Calculated properties

With MS2, we obtain for NbSeTe (No. 156) an average DOS within approximately ±0.4 eV of the Fermi level of 0.736 states/eV per atom.
With DFT-PBEsol, we obtain for Hf2Zr4CP5 (No. 156) an average DOS within approximately ±0.4 eV of the Fermi level of 0.375 states/eV per atom.